Computed values

Q: What does PBEsol give for Cd3FeCu2O6 in C2/m, no. 12?
A: The average distance from the Cd site to its 8 nearest neighbors is 2.471 angstrom.